DFT results

compound  symmetry  system  functional  remark  result
p(2×2) buckled-dimer model of the bare Si0.5Ge0.5(100) surface  -  one impact of a neutral 50 eV Ar atom, 0° off-normal, 0 K slab, initial line of flight 0.68 Å from Ge (z = 4.4 Å) and 1.25 Å from Si (z = 5.8 Å), depth z positive into the slab from the outermost host atom  r2SCAN molecular dynamics  one trajectory, not a mean  net potential-energy increase ΔE_p after 536.8 fs 17.19 eV
amorphous phase of In-Ga-Zn-O with 1:2:1 cation stoichiometry  -  In atom (bonded to 5 O; 3.08 Å from the defect) at an O vacancy (charge +2; the missing O was bonded to 1 In, 1 Ga and 1 Zn; nearest metals Ga at 1.9 Å, Zn at 2.1 Å, In at 3.0 Å, In at 3.1 Å and In at 3.4 Å)  DFT (r2SCAN)  such values missed their lab check, which had only other elements; a learned potential made the glass; the structure isn't a minimum in HSE06; includes a lasting rearrangement of the glass; the sign means little, as η is near 1  ¹¹⁵In quadrupolar coupling constant C_Q -188 MHz; electric-field-gradient (EFG) asymmetry η 0.96
the reaction AlCl2I* → AlClI* + Cl* on Al-terminated NiAl(100)  -  -  harmonic transition-state theory on rev-vdW-DF2  this method missed its lab check on barriers  base-10 logarithm of the forward reaction rate constant in s⁻¹ at 200 °C 10.2; base-10 logarithm of the forward reaction rate constant in s⁻¹ at 300 °C 10.7; base-10 logarithm of the forward reaction rate constant in s⁻¹ at 400 °C 11.0; log10(k_rev/s⁻¹) at 300 °C, per site at unit coverages 9.8; log10 of the reactive sticking coefficient at 300 °C 0.0
(Ca, W)-codoped t-HfO2 (P42/nmc) with dopants on 3.12% and 3.12% of cation sites, respectively  -  σ = 0, single SQS configuration, Hf30CaWO64  HSE06 on r2SCAN+rVV10 geometries  the same calculation in r2SCAN+rVV10 missed its lab check  energy difference from the polar Pca2_1 phase, E − E(Pca2_1) 50.0 meV per formula unit
orthorhombic (Pca2_1) Hf0.5Zr0.5O2(001) ferroelectric capacitor with Mo(110) electrodes at zero bias  -  8 cation planes thick, ordered alloy, bcc Mo strained to fit the film, abrupt single-domain model, polarization counted from cubic fluorite, with Mg in place of all the outermost cations and 1 O removed for each outermost cation at its top interface, polarized away from the top interface, planes counted from the interface that the polarization points away from  r2SCAN+rVV10  not checked against measurements; the film became distorted at an interface  average Bader charge of the cations in cation plane 1 1.69 e; average Bader charge of the cations in cation plane 2 2.65 e; average Bader charge of the cations in cation plane 3 2.67 e; average Bader charge of the cations in cation plane 4 2.68 e; average Bader charge of the cations in cation plane 5 2.68 e; average Bader charge of the cations in cation plane 6 2.68 e
Zr(NEtMe)4 adsorbed on a free monolayer of h-BN  -  molecular adsorption, coverage 0.74 nm⁻²  r2SCAN+rVV10  -  smallest interatomic distance between non-bonded adsorbate H and surface B atoms 2.71 Å; largest change in zirconium-nitrogen bond length on adsorption -0.011 Å; largest change in carbon-hydrogen bond length on adsorption 0.010 Å
OH/H-terminated Ge(100)-(2×1) (one of each per dimer, all OH on the same side of the dimer row)  -  C atom (in C2H6Ga; bonded to 3 H and Ga; one of 2 alike) of the adsorbed product of the step O-H* + GaMe3 → O-GaMe2* + CH4, coverage 0.78 × 10¹⁴ cm⁻²  r2SCAN on r2SCAN+rVV10 geometries  the product may have lower forms  ground-state partial charge on C from Bader analysis -0.34 e; net Bader charge of the core-ionized carbon atom, core-hole charge included -1.19 e; Bader electron gain ΔN of the adsorbate in response to core ionization (overestimates the transferred charge) 0.13; spread of the C 1s initial-state shifts across like atoms (highest minus lowest) 0.06 eV
cubic calcium fluoride  -  vacant fluorine site adjacent to an yttrium dopant on a calcium site (Vac_F–Y_Ca), global-minimum configuration found for each charge state  DFT (r2SCAN)  not checked against measurements  minimum principal component of the elastic dipole tensor for q = 0 (positive = expansive) 1.5 eV; middle principal value of the elastic dipole tensor P_ij at q = 0 (positive = expands the crystal) 1.5 eV; highest principal component of the elastic dipole tensor, P_max (charge state 0, positive for expansion of the host) 2.1 eV
V2N  P-31m  Li migration by the vacancy mechanism, on V's site, paired with a vacancy of V  RPBE on r2SCAN geometries  not checked against measurements; a structure wasn't relaxed in its final electronic state  vacancy–solute binding energy, positive for attraction 0.44 eV
BaTiO3 (perovskite, 8 f.u. cell, 3 Nd in place of Ba, 3 Al in place of Ti)  -  one quasirandom arrangement, vanishing stress tensor, sp. gr. P1, pseudocubic directions labeled so that a ≤ b ≤ c  DFT-PBEsol  the same calculation in r2SCAN+rVV10 missed its lab check; the cell is polar, so this may be a frozen ferroelectric's response  ω_soft (E ∥ a) 147 cm^-1; soft-mode frequency (E ∥ b) 47 cm^-1; soft-mode frequency (E ∥ c) 63 cm^-1; proportion of the ionic dielectric response along a arising from the soft phonon 0.24; fractional soft-mode contribution to ε_ion along b 0.85; soft-mode share of the c-axis lattice permittivity 0.17
amorphous In-Ga-Zn oxide (In:Ga:Zn = 3:1:1)  -  In atom (bonded to 5 O at 2.03 to 2.35 Å), defect-free, quenched sample 8  DFT (r2SCAN)  such values missed their lab check, which had only other elements; a learned potential made the glass  ¹¹⁵In quadrupolar coupling constant C_Q 291 MHz; electric-field-gradient (EFG) asymmetry η 0.74
amorphous Al2O3 on bixbyite In2O3(001)  -  O atom (bonded to 1 H at 0.98 Å and 3 In at 2.27 to 2.30 Å; bonded to the added H; 2.8 Å into the bixbyite In2O3 from the interface) at Hf on In's site with added H (charge +2; 3.6 Å into the bixbyite In2O3 from the interface) in a stack  PBEsol ΔSCF on HSE06 geometries  atoms' shifts narrowly missed their lab check; one small model of the interface  core-level O 1s binding-energy shift (relative to the mean line inside the bixbyite In2O3 without the defect) 2.26 eV; initial-state part of the O 1s shift (relative to the mean line inside the bixbyite In2O3 without the defect) 1.61 eV; final-state (screening) part of the O 1s shift (relative to the mean line inside the bixbyite In2O3 without the defect) 0.65 eV
alpha-Al2O3  R-3c  Mg on Al's site next to Y on Al's site, charge 0, spin 1/2, about C1 symmetry, nucleus: Al with 6 O at 1.85 to 1.98 Å, 1.87 Å from the atom with the most spin  DD-PBE0 on HSE06 geometries  -  ²⁷Al quadrupolar coupling constant -1.78 MHz; integrated spin magnetization in the atom's Voronoi volume -0.006 electrons
SnO2 (P42/mnm) with V on 4.17% of the Sn sites (1.1×10²¹ cm⁻³)  -  periodic array of neutral dopants, at the undoped r2SCAN lattice, no spin-orbit coupling  TASK on r2SCAN geometries  not checked against measurements  second-lowest minority-spin V d conduction-band level, mean energy above the VBM 4.18 eV; lowest energy of the second-lowest minority-spin V-d-like band in the conduction band above the valence band maximum 3.99 eV; upper edge of the second-lowest spin-minority V d level lying in the CB, above E_VBM 4.36 eV; occupation of the second-lowest V-d state within the conduction band (minority-spin channel) 0.0 %; V weight of the second-lowest minority-spin V d state in the conduction band 72 %
amorphous Ga-Zn-O with Ga:Zn = 2:1  -  O atom (neighbours Ga at 1.86 Å (which has 4 O), Ga at 1.88 Å (4 O), Zn at 1.95 Å (4 O); 2.94 Å from the defect) at an O vacancy (charge +2; the missing O was bonded to 2 Ga and 1 Zn; nearest metals Ga at 2.3 Å, Ga at 2.5 Å, Ga at 2.6 Å, Zn at 3.1 Å and Ga at 3.4 Å), convolved with a 1 eV broadening function, energies calibrated on the observed peak of ZnO  r2SCAN with half a core hole  not checked against measurements; a learned potential made the glass  maximum cross-section σ_max of the 1st of 3 O K-edge absorption peaks 0.98 Mb; O K-edge XAS peak cross-section (peak 2 of 3) 0.89 Mb; O K-edge XANES intensity at the top of peak 3 of 3 (as a cross section) 1.25 Mb
V_O near an interface of Al2O3/SiO2/Si(001)  -  2.2 Å on the a-SiO2 side of interface 3, the second one between SiO2 and Al2O3, at a site bonded to 1 Al + 1 Si  hybrid DFT (HSE06)  one site in one model; shallow levels aren't counted  stable charge q for E_V ≤ E_F ≤ E_C of Si 0.00 e